Calculated properties

Q: What does GGA-PBEsol give for Sn-doped monoclinic Hf0.5Zr0.5O2 (P21/c) with 37.5% of cation sites substituted (σ = 0, single SQS configuration, Sn12Hf10Zr10O64) (remark: not checked against measurements; the monoclinic phase is strongly distorted)?
A: The computed bandgap energy (counting any defect levels) is 3.0 eV.

Q: What does optB88-vdW//rev-vdW-DF2 give for H2 adsorbed on O-precovered Ru(0001) with 11.8 O atoms per nm² (1.02 nm² of surface per periodic cell) (remark: the same calculation in rev-vdW-DF2 missed its lab check on clean surfaces; a stray imaginary mode, so a lower structure may lie near)?
A: The adsorption energy ΔE_ads (exothermic negative) is -0.10 eV.

Task: estimate the r2SCAN with semicore states result for an In atom (bonded to 6 O at 2.09 to 2.27 Å) in non-crystalline In–Ga–Zn oxide with [In]:[Ga]:[Zn] = 4:1:1 (undefected host, quenched structure no. 3) (remark: such values missed their lab check, which had only other elements; a learned potential made the glass).
Answer: nuclear quadrupole interaction constant C_Q(¹¹⁵In) 189 MHz

Q: What does CCSD(T)//ωB97X-D3(BJ) give for the gas-phase dissociative electron attachment e⁻ + AlH3(SMe2) → AlH3⁻ + Me2S (remark: not checked against measurements)?
A: The thermochemical onset at 0 K is 0.51 eV.

Q: What does transition-state theory on rev-vdW-DF2//r2SCAN+rVV10 give for the reaction O-H* + Si(nPr)Cl3 → O-Si(nPr)Cl2* + HCl (first ligand exchange) on α-cristobalite SiO2(101) with 4.9 single silanols per nm² (1.63 nm² cell) (remark: r2SCAN+rVV10 missed its lab check on barriers; a higher saddle may lie on the way)?
A: The log rate (base 10, s⁻¹ per free site) with the gas at 1 Torr as the initial state, at 100 °C is -6.0, the log rate (base 10, s⁻¹ per free site) with the gas at 1 Torr as the initial state, at 200 °C is -5.0, the log rate (base 10, s⁻¹ per free site) with the gas at 1 Torr as the initial state, at 300 °C is -4.4, the log rate (base 10, s⁻¹ per free site) with the gas at 1 Torr as the initial state, at 400 °C is -3.9, the log10 of the rate constant in s⁻¹ from the adsorbed state at 100 °C is 0.1 and the log10 of the rate constant in s⁻¹ from the adsorbed state at 200 °C is 2.4.

Q: What does r2SCAN+rVV10 give for the reaction MoCl5 → MoCl4* + Cl* at a full inhibitor layer of aniline (bound by aniline → C6H6N* + H*; 1.7 per nm²), less one molecule per cell, on clean amorphous HfO2 (cell footprint 1.19 nm²) (remark: not checked against measurements; one patch of a glass that a learned potential made; the reference layer relaxed to a lower form)?
A: The apparent activation energy relative to the separated reactants is -2.80 eV, the ETS − EIS, with the adsorbed state as initial state (IS) is 0.52 eV and the reaction energy with the products still adsorbed, referenced to the separated reactants is -3.19 eV.

Task: estimate the transition-state theory on r2SCAN+rVV10 result for tricarbonyl(trimethylenemethane)ruthenium adsorbed on a full inhibitor layer of ethanol (bound by EtOH + OH* → C2H5O* + H2O; 4.1 per nm²), less one molecule per cell, on non-crystalline TiO2 with 4.1 surface OH groups per square nanometer (1.46 nm² slab cell, gas phase at 10 Pa) (remark: not checked against measurements; one patch of a glass that a learned potential made; with estimated vibrations).
Answer: log10 θeq of the intact molecule at 250 °C, neglecting reactions -8.4

Q: What does a mean-field microkinetic model on RPBE//rev-vdW-DF2 (worse than guessing on published processes) give for the RhH(PF3)4/SiH3CH3 thermal ALD process for RhSi on Si-terminated RhSi(011) (MnP type, b < a < c setting) (doses: 10 Pa for 2 s then 100 Pa for 10 s, with 5 s purges) (remark: this model missed its lab check; growth from the precursor alone may be false; saturation is unsure, as dense layers rebuild the surface; no growth of RhSi, with solid C favoured; that may be false, as this functional puts deposition too far uphill)?
A: The net Rh GPC at 200 °C is 0.00 atoms/nm², the net Si GPC at 200 °C is 0.00 atoms/nm², the net Rh GPC at 300 °C is 0.00 atoms/nm² and the net Si GPC at 300 °C is 0.00 atoms/nm².